1. Al2Ga3Y (#164), (10-10)-oriented surface, 7.8 Å film: r²SCAN mean distance to the nearest neighbour 2.668 Å, distance between the film's outermost nuclei 6.892 Å, shortest distance between two atoms 2.560 Å
2. BaAgBi (P63/mmc), (11-20) surface, 4.9 Å film: PBEsol mean distance to the nearest neighbour 2.949 Å, distance between the film's outermost nuclei 2.712 Å, shortest distance between two atoms 2.782 Å
3. Mg3Si2, (100) surface slab, about 8 Å thick, with Zn for the outermost Mg: PBEsol mean distance to the nearest neighbour 2.564 Å, height between the outermost atoms 6.891 Å, distance from a replaced site to the nearest atom of the rest of the film 2.473 Å
4. ordered Ga0.5In0.5As (#26), (110)-oriented surface, 7.2 Å film: HSE06 mean distance to the nearest neighbour 2.469 Å, distance between the film's outermost nuclei 5.349 Å, shortest distance between two atoms 2.377 Å
5. Co3V (#194), (0001)-oriented surface, 18.0 Å film: PBEsol (remark: doubtful) mean distance to the nearest neighbour 2.407 Å, distance between the film's outermost nuclei 15.93 Å, shortest distance between two atoms 2.347 Å
6. Ag8Pt (#139), (001)-oriented surface, 6.0 Å film: r²SCAN mean distance to the nearest neighbour 2.819 Å, distance between the film's outermost nuclei 4.154 Å, shortest distance between two atoms 2.806 Å
7. WSb2S (#12), (010)-oriented surface, 7.9 Å film: r²SCAN mean distance to the nearest neighbour 2.545 Å, distance between the film's outermost nuclei 6.910 Å, shortest distance between two atoms 2.254 Å
8. Ca2YAu2AgIn3 (Amm2), (010) surface, 20.3 Å film: r²SCAN mean distance to the nearest neighbour 2.925 Å, distance between the film's outermost nuclei 18.97 Å, shortest distance between two atoms 2.824 Å